Simulation summary

a-In-Ti-O (In:Ti = 5:1) containing an H_i defect, two H–In bonds (1.86 Å, 2.08 Å), first O neighbour of H at 2.44 Å, defect in the -1 charge state by r2SCAN (remark: a learned potential made the glass; this method's wavenumbers just missed their lab check) → top harmonic frequency among the H vibrations 1478 1/cm, net atomic charge of H from Bader analysis -0.48 e
reaction HfCp2Cl2(g) + 0.7674 Si2H6(g) → HfSi(s) + 1.581 CpH(g) + 0.5349 SiCl2(g) + 1.047 C2H4(g) + 0.9302 HCl(g) by rev-vdW-DF2 (remark: this method missed its lab check, putting depositions too far uphill) → E_elec(products) − E_elec(reactants) 3.21 eV, reaction free energy at 200 °C with each gas at 1 bar 1.60 eV, reaction free energy at 300 °C with each gas at 1 bar 1.25 eV, reaction free energy at 400 °C with each gas at 1 bar 0.91 eV
intermediate in the aqueous cleavage of the Si-Si bond of Si(SiH3)2F-SiH3 (a cluster model of silicon) by OH⁻ with N(CH3)4⁺, 3 further explicit waters, etchant at 1 mol/L, its parts already together, associative path; at this point: adduct by ωB97M-V/SMD//B3LYP-D4 → Si-Si Wiberg bond order (bond to the leaving group) 0.95, net atomic charge of the silicon centre from intrinsic atomic orbitals 0.61 e, IAO partial charge of the leaving silicon atom 0.35 e, WBI(Si–O, new bond) 0.49
HfO2:Y (12.5 cat%) in the monoclinic P21/c phase with compensating V_O on 3.12% of sites, +2% biaxial strain relative to the polar phase's (001) plane, lowest-energy orientation for this phase, one Hf28Y4O62 SQS cell by r2SCAN (remark: not checked against measurements) → average clamped static dielectric constant 17.5, low-frequency clamped dielectric constant normal to the film, long and twofold axes in-plane 19.4, mean electronic dielectric constant 4.41, ε_min^S (static, smallest principal value) 15.3, intermediate principal value of the clamped static dielectric tensor 17.7, greatest principal value of the static relative permittivity tensor at zero strain change 19.5
β-Si3N4(0001) with 6.0 surface NH2 and 6.0 surface NH species per square nanometre, reaction N-H* + Ni(iPr-amd)2 → N-Ni(iPr-amd)* + HiPr-amd (first ligand exchange; iPr-amd = N,N'-diisopropylacetamidinato), surface supercell of 1.50 nm² by rev-vdW-DF2//r²SCAN+rVV10 (remark: r2SCAN+rVV10 missed its lab check on barriers; a higher saddle may lie on the way; a spin crossing wasn't calculated) → energy barrier measured from the adsorbed state 1.46 eV, transition state energy with respect to the isolated reactants -0.02 eV, Ea,rev (from adsorbed products) 0.11 eV
rhombohedral LaAlO3, N substituting for O next to N substituting for O, charge +3, C1 symmetry, local vibrational mode: the only one, mainly a stretch of N-N by r2SCAN (remark: its lab check passed, but had no case like this) → harmonic isotopic shift on replacing both ¹⁴N atoms of the defect with ¹⁵N -62.8 1/cm
O + Pt(CH3)2(CO)2 → OH + Pt(CH2)(CH3)(CO)2 (abstraction, gas phase) by ωB97X-D3(BJ) → entropy of activation along the spin-triplet route from free reactants at 298 K (1 bar standard state) -117.9 J/(mol K), change in zero-point energy on going from the free reactants to the triplet transition state -14.9 kJ/mol
a-In–Ga–Zn–O with cation ratio In:Ga:Zn = 2:3:1, In atom (with a share of the trapped electrons; neighbours O at 2.18, 2.20, 2.28, 2.45 and 2.45 Å; nearest metal Ga at 2.65 Å; 4.14 Å from the defect) at interstitial H (charge -1; as a hydroxyl; nearest metals Ga at 2.4 Å, Zn at 2.6 Å, In at 2.8 Å, Ga at 3.0 Å and Ga at 3.1 Å) by HSE06 on r²SCAN geometries (remark: such values missed their lab check, which had only other elements; a learned potential made the glass; metals trap two of the electrons, and in HSE06 such forms are almost never as stable as charge +1; includes a lasting rearrangement of the glass) → ¹¹⁵In quadrupolar coupling constant C_Q -375 MHz, electric field gradient asymmetry parameter 0.38